Computed values

anisotropic Eliashberg theory in r²SCAN gives SrAlSn (space group P63/mmc) a superconducting transition temperature from anisotropic Eliashberg theory with the r2SCAN functional of 0.0 K. r²SCAN+rVV10 predicts that Nd2AlTiO5N (space group P21/m, No. 11) (remark: 4f moments left out) has a magnetization M of 0.0 μB/atom. r2SCAN gives Zn2BiSb3 (space group P21/c, No. 14) a calculated density of 6.09 g/cm³, a decomposition energy ΔEd (compound minus competing phases) of 17 meV atom⁻¹ and a cohesive energy Ec of 2.20 eV atom⁻¹. Boltzmann equation in the hybrid HSE06 gives Sr2AlVO6 (space group Fm-3m, No. 225) (temperature: 300, grain: 20) an average lattice thermal conductivity at room temperature from the Boltzmann transport equation (HSE06) of 7.12 W m⁻¹ K⁻¹, a phonon thermal conductivity κph in the direction where it is lowest, from the Boltzmann equation with HSE06 at room temperature of 7.12 W m⁻¹ K⁻¹, a ratio of largest to smallest principal lattice thermal conductivity at room temperature from the phonon Boltzmann equation at the HSE06 level of 1.00, an avg. phonon linewidth/frequency (300 K, BTE, HSE06) of 3.31 %, a proportion of lattice thermal conductivity due to interband phonon tunnelling at room temperature (Boltzmann transport, HSE06) of 11.85 % and a HSE06 mean lattice thermal conductivity κ_lat at room temperature including boundary scattering in 20 nm grains of 4.2 W m⁻¹ K⁻¹. r2SCAN predicts that the (110) surface of MgAl2SiN4 (space group Pmn21) has an ionisation energy of 5.1 eV. r²SCAN+rVV10 predicts that KMn2HTe2 (space group Pmmn) has a heat of formation of -0.6 eV atom⁻¹. r2SCAN gives the (01-12) facet of LuCu6Ta7O22 (space group R-3, No. 148) a surface energy per unit area of 1.2 J/m^2. r2SCAN predicts that La2LuTh4N7 (space group P1, No. 1) has a shear modulus of elasticity of 86 GPa and an E of 218 GPa. r²SCAN with the coupling to phonons predicts that Li2ScTiB6 (space group P3m1, No. 156) has a linear specific heat coefficient at the r2SCAN level of 6.60 mJ/(mol K²). r2SCAN predicts that Ga2Se5 (space group I4/m, No. 87) has a calculated EP at the smallest direct gap of 2.42 eV. r²SCAN+rVV10 gives Cu2Ge3As2Te2 (space group Pc, No. 7) an electron mean free path–resistivity product λρ_0 of 36.5 10⁻¹⁶ Ω m², a ρλ along the best axis of 20.5 10⁻¹⁶ Ω m² and a net transport spin polarization along the majority-spin direction of 0.00 %. r2SCAN predicts that CaTh3P4 (space group Pm-3m, No. 221) has a transparency bandwidth above the lowest plasmon energy of 0.00 eV, a spectral bandwidth of optical hyperbolicity of 0.00 eV, a chroma √(a*² + b*²) of 4, a CIELAB lightness of 61, a redness (a*) of -3 and a b* of -4.